one N atom replacing one O atom in a-InGaZnO4 cooled at a rate of 3 K ps⁻¹, at an O site originally bonded to Ga at 1.85 Å, Zn at 1.97 Å, Zn at 2.14 Å, In at 2.21 Å / DD-PBE0 (remark: a learned potential made the glass; not checked against measurements, and a related check on crystals missed; a single hole may be bound too weakly; one site in one model; includes a lasting rearrangement of the glass) / donor ionization energy (+/0): 1.58 eV / E(+/0) - E_VBM: 1.90 eV